Computed values

[r2SCAN] t-PtBi2: phonon contribution to the resistivity at T = 300 K along the best-conducting axis = 40.96 μΩ·cm, maximum-to-minimum directional resistivity ratio = 1.68, phonon contribution to the resistivity at 77 K (Ziman formula, r2SCAN meta-GGA) = 12.92 μΩ·cm, phonon-limited (1/ρ)(dρ/dT) at T = 300 K from r2SCAN = 0.339 % per K, Drude relaxation time at 300 K (r2SCAN) = 8.4 fs, r2SCAN plasma frequency = 3.21 eV
[r2SCAN] CaNd3Te4 in Pm-3m, No. 221: smallest eigenvalue of the plasma frequency tensor = 4.89 eV, second-highest principal plasma energy divided by the highest = 1, flat-surface solar absorptance = 51 %, T_vis (daylight, 10 nm thick film) = 86 %, localized surface plasmon resonance quality factor −ε_1/ε_2 at 633 nm = 0.00, optical reflectivity at a wavelength of 633 nm = 15 %
[r2SCAN] Cs2In3 in I4/mmm, No. 139: incompressibility = 17 GPa
[r2SCAN] hexagonal YGaO3 in P63cm, No. 185: net spin moment = 0.00 μ_B/atom